First-principles data

samarium-doped tetragonal Hf<sub>0.5</sub>Zr<sub>0.5</sub>O<sub>2</sub> (space group P42/nmc) with Sm on 6.25% of its cation sites and compensating vacancies on 1.56% of its O sites, stress-free, one quasi-random Hf15Zr15Sm2O63 cell; HSE06 (remark: not checked against measurements; the tetragonal cell is distorted, and is tetragonal only on average); pseudocubic short-axis length: 5.107 angstrom; intermediate pseudocubic lattice constant: 5.112 angstrom; long-axis lattice parameter of the pseudocubic cell: 5.190 angstrom
monoclinic (P21/c) HfO2 with Sm on 6.25% of the cation sites and compensating vacancies on 1.56% of the O sites, stress-free, one quasi-random Hf30Sm2O63 cell; HSE06 (remark: not checked against measurements); pseudocubic short-axis length: 5.170 angstrom; intermediate pseudocubic lattice constant: 5.191 angstrom; long-axis lattice parameter of the pseudocubic cell: 5.335 angstrom
Mg-doped monoclinic ZrO<sub>2</sub> (P21/c) with Mg on 6.25% of cation sites and charge-compensating vacancies on 3.12% of O sites, clamped to the polar phase's (001) plane at -2% biaxial strain, in its own lowest orientation, one quasi-random Zr30Mg2O62 cell; r2SCAN+rVV10 (remark: not checked against measurements); pseudocubic short-axis length: 4.966 angstrom; intermediate pseudocubic lattice constant: 5.134 angstrom; long-axis lattice parameter of the pseudocubic cell: 5.383 angstrom
polar orthorhombic (Pca21) Hf0.5Zr0.5O2 with Ge on 6.25% of the cation sites, clamped to the polar phase's (001) plane at -2% biaxial strain, in its own lowest orientation, one quasi-random Hf15Zr15Ge2O64 cell; PBEsol (remark: not checked against measurements); pseudocubic short-axis length: 4.914 angstrom; intermediate pseudocubic lattice constant: 5.162 angstrom; long-axis lattice parameter of the pseudocubic cell: 5.275 angstrom
monoclinic (P21/c) ZrO2 with La on 6.25% of the cation sites and compensating vacancies on 1.56% of the O sites, clamped to the polar phase's (001) plane at +3% biaxial strain, in its own lowest orientation, one quasi-random Zr30La2O63 cell; LDA (remark: not checked against measurements); pseudocubic short-axis length: 5.096 angstrom; intermediate pseudocubic lattice constant: 5.193 angstrom; long-axis lattice parameter of the pseudocubic cell: 5.396 angstrom
antipolar orthorhombic (Pbca) Hf<sub>0.5</sub>Zr<sub>0.5</sub>O<sub>2</sub> co-doped with 12.5 cat.% Lu and 12.5 cat.% Nb, stress-free, one quasi-random Hf12Zr12Lu4Nb4O64 cell; PBEsol (remark: not checked against measurements); pseudocubic short-axis length: 5.006 angstrom; intermediate pseudocubic lattice constant: 5.067 angstrom; long-axis lattice parameter of the pseudocubic cell: 5.231 angstrom
barium-doped tetragonal Hf<sub>0.5</sub>Zr<sub>0.5</sub>O<sub>2</sub> (space group P42/nmc) with Ba on 3.12% of its cation sites and compensating vacancies on 1.56% of its O sites, clamped to the polar phase's (001) plane at -1% biaxial strain, in its own lowest orientation, one quasi-random Zr16Hf15BaO63 cell; LDA (remark: not checked against measurements; the tetragonal cell is distorted, and is tetragonal only on average); pseudocubic short-axis length: 4.949 angstrom; intermediate pseudocubic lattice constant: 5.094 angstrom; long-axis lattice parameter of the pseudocubic cell: 5.165 angstrom
tetragonal (P42/nmc) Hf0.5Zr0.5O2 with Ce on 18.8% of the cation sites, stress-free, one quasi-random Hf13Zr13Ce6O64 cell; LDA (remark: the tetragonal cell is distorted, and is tetragonal only on average); pseudocubic short-axis length: 5.106 angstrom; intermediate pseudocubic lattice constant: 5.107 angstrom; long-axis lattice parameter of the pseudocubic cell: 5.158 angstrom
monoclinic (P21/c) HfO2 with Mg on 3.12% of the cation sites and compensating vacancies on 1.56% of the O sites, clamped to the polar phase's (001) plane at -3% biaxial strain, in its own lowest orientation, one quasi-random Hf31MgO63 cell; r²SCAN (remark: not checked against measurements); pseudocubic short-axis length: 4.877 angstrom; intermediate pseudocubic lattice constant: 5.082 angstrom; long-axis lattice parameter of the pseudocubic cell: 5.406 angstrom
t-phase HfO<sub>2</sub> (P42/nmc) doped with 6.25% V (cation-site basis) and 3.12% N (anion-site basis), stress-free, one quasi-random Hf30V2O62N2 cell; LDA (remark: not checked against measurements); pseudocubic short-axis length: 5.002 angstrom; intermediate pseudocubic lattice constant: 5.004 angstrom; long-axis lattice parameter of the pseudocubic cell: 5.121 angstrom
polar Pca2₁ phase of Hf<sub>0.5</sub>Zr<sub>0.5</sub>O<sub>2</sub> with 6.25 cat.% Ga and compensating vacancies on 1.56% of O sites, clamped to the polar phase's (111) plane at +2% biaxial strain, in its own lowest orientation, one quasi-random Hf15Zr15Ga2O63 cell; r²SCAN (remark: not checked against measurements); pseudocubic short-axis length: 5.076 angstrom; intermediate pseudocubic lattice constant: 5.097 angstrom; long-axis lattice parameter of the pseudocubic cell: 5.311 angstrom
antipolar Pbca phase of ZrO<sub>2</sub> with Mg substituted on 3.12% of the cation sites and 1.56% of the O sites vacant for charge compensation, clamped to the polar phase's (001) plane at -2% biaxial strain, in its own lowest orientation, one quasi-random Zr31MgO63 cell; r2SCAN+rVV10 (remark: not checked against measurements); pseudocubic short-axis length: 4.957 angstrom; intermediate pseudocubic lattice constant: 5.156 angstrom; long-axis lattice parameter of the pseudocubic cell: 5.263 angstrom
polar orthorhombic (Pca21) ZrO2 with Gd on 6.25% of the cation sites and compensating vacancies on 1.56% of the O sites, clamped to the polar phase's (001) plane at -3% biaxial strain, in its own lowest orientation, one quasi-random Zr30Gd2O63 cell; PBEsol (remark: not checked against measurements); pseudocubic short-axis length: 4.924 angstrom; intermediate pseudocubic lattice constant: 5.104 angstrom; long-axis lattice parameter of the pseudocubic cell: 5.334 angstrom
antipolar Pbca phase of Hf<sub>0.5</sub>Zr<sub>0.5</sub>O<sub>2</sub> with Mg substituted on 3.12% of the cation sites and 1.56% of the O sites vacant for charge compensation, clamped to the polar phase's (001) plane at +2% biaxial strain, in its own lowest orientation, one quasi-random Zr16Hf15MgO63 cell; r²SCAN (remark: not checked against measurements); pseudocubic short-axis length: 4.954 angstrom; intermediate pseudocubic lattice constant: 5.150 angstrom; long-axis lattice parameter of the pseudocubic cell: 5.363 angstrom
non-polar orthorhombic Hf<sub>0.5</sub>Zr<sub>0.5</sub>O<sub>2</sub> (space group Pbcn) doped with 9.38 cat.% Ti, stress-free, one quasi-random Zr15Hf14Ti3O64 cell; r2SCAN+rVV10 (remark: not checked against measurements); pseudocubic short-axis length: 4.928 angstrom; intermediate pseudocubic lattice constant: 5.163 angstrom; long-axis lattice parameter of the pseudocubic cell: 5.642 angstrom
antipolar orthorhombic (Pbca) ZrO<sub>2</sub> co-doped with 12.5 cat.% Lu and 12.5 cat.% Ta, stress-free, one quasi-random Zr24Lu4Ta4O64 cell; PBEsol (remark: not checked against measurements); pseudocubic short-axis length: 5.021 angstrom; intermediate pseudocubic lattice constant: 5.076 angstrom; long-axis lattice parameter of the pseudocubic cell: 5.242 angstrom